First-principles data

| Compound | Case | Method | Remark | Energy relative to the Cl adatom [eV] |
|---|---|---|---|---|
| interstitial Cl in the subsurface of Si-terminated NbSi2(10-12) | 1.0 Cl atoms/nm², most stable site up to 2.15 Å deep | rev-vdW-DF2 | this method missed its lab check on pure metals; a host atom moved far off its site; metastable, as a structure with a displaced host atom lies over 1 eV lower; reference state: a host atom moved far off its site | 6.52 |